Computed values

a layer of atomic O on the Al/Rh-terminated RhAl(110) surface, 10.6 O atoms/nm²
functional: r²SCAN+rVV10 on rescaled rev-vdW-DF2 geometries
remark: the same calculation in rev-vdW-DF2 missed its lab check on pure metals; the layer reconstructs the surface, and other reconstructions may be lower
mean adsorption energy per O atom (O taken from gaseous H2O minus H2, negative if exothermic): -0.64 eV

layer of atomic O on the Al-terminated θ-CuAl2(001) surface, 5.5 O atoms per nm²
functional: RPBE on rescaled rev-vdW-DF2 geometries
remark: the same calculation in rev-vdW-DF2 missed its lab check on pure metals
mean adsorption energy per O atom (O taken from gaseous H2O minus H2, negative if exothermic): -1.89 eV

a layer of atomic O on the Ni/Si-terminated NiSi(111) surface, axes b < a < c, 10.4 O atoms/nm²
functional: BEEF-vdW on rescaled rev-vdW-DF2 geometries
remark: the same calculation in rev-vdW-DF2 missed its lab check on pure metals; the layer reconstructs the surface, and other reconstructions may be lower
mean adsorption energy per O atom (O taken from gaseous H2O minus H2, negative if exothermic): -1.17 eV

layer of atomic O on the Si-terminated Mo3Si(110) surface, 4.4 O atoms per nm²
functional: BEEF-vdW on rescaled rev-vdW-DF2 geometries
remark: the same calculation in rev-vdW-DF2 missed its lab check on pure metals
mean adsorption energy per O atom (O taken from gaseous H2O minus H2, negative if exothermic): -0.70 eV

a layer of atomic O on the Si-terminated tetragonal MoSi2(112) surface, 4.8 O atoms/nm²
functional: r²SCAN+rVV10 on rescaled rev-vdW-DF2 geometries
remark: the same calculation in rev-vdW-DF2 missed its lab check on pure metals
mean adsorption energy per O atom (O taken from gaseous H2O minus H2, negative if exothermic): -1.13 eV

layer of atomic O on the Si-terminated tetragonal WSi2(112) surface, 4.8 O atoms per nm²
functional: rev-vdW-DF2
remark: this method missed its lab check on pure metals
mean adsorption energy per O atom (O taken from gaseous H2O minus H2, negative if exothermic): -1.15 eV

layer of atomic O on the Ir(111) surface, 5.2 O atoms per nm²
functional: BEEF-vdW on rescaled rev-vdW-DF2 geometries
remark: the same calculation in rev-vdW-DF2 missed its lab check on pure metals
mean adsorption energy per O atom (O taken from gaseous H2O minus H2, negative if exothermic): 0.74 eV

layer of atomic O on the Al-terminated Al3Ta(110) surface, 4.3 O atoms per nm²
functional: RPBE on rescaled rev-vdW-DF2 geometries
remark: the same calculation in rev-vdW-DF2 missed its lab check on pure metals
mean adsorption energy per O atom (O taken from gaseous H2O minus H2, negative if exothermic): -1.32 eV

layer of atomic O on the Si-terminated CoSi2(111) surface, 4.0 O atoms per nm²
functional: r²SCAN+rVV10 on rescaled rev-vdW-DF2 geometries
remark: the same calculation in rev-vdW-DF2 missed its lab check on pure metals; the thin clean slab is slightly more stable with its upper planes slid
mean adsorption energy per O atom (O taken from gaseous H2O minus H2, negative if exothermic): -0.30 eV

layer of atomic O on the Al-terminated Al3Ti(110) surface, 5.7 O atoms per nm²
functional: r²SCAN+rVV10 on rescaled rev-vdW-DF2 geometries
remark: the same calculation in rev-vdW-DF2 missed its lab check on pure metals; metastable, as a structure with another adatom moved lies lower
mean adsorption energy per O atom (O taken from gaseous H2O minus H2, negative if exothermic): -1.93 eV

layer of atomic O on the Ru/Si-terminated CsCl-type RuSi(110) surface, 5.5 O atoms per nm²
functional: rev-vdW-DF2
remark: this method missed its lab check on pure metals; the layer reconstructs the surface, and other reconstructions may be lower
mean adsorption energy per O atom (O taken from gaseous H2O minus H2, negative if exothermic): -0.33 eV

layer of atomic O on the Si-terminated IrSi(011) surface, axes b < a < c, 5.1 O atoms/nm²
functional: r²SCAN+rVV10 on rescaled rev-vdW-DF2 geometries
remark: the same calculation in rev-vdW-DF2 missed its lab check on pure metals; the layer reconstructs the surface, and other reconstructions may be lower; metastable, as a structure with a displaced host atom lies lower
mean adsorption energy per O atom (O taken from gaseous H2O minus H2, negative if exothermic): -0.22 eV